| Compound | Symmetry | Method | Remark | Excess enthalpy over a mechanical mixture of I4122 CdAs2 and I4122 HgAs2 [meV/atom] |
|---|---|---|---|---|
| Cd3HgAs8 | C222 | WC | doubtful: it includes the strain energy of another functional's geometry | 3.206 |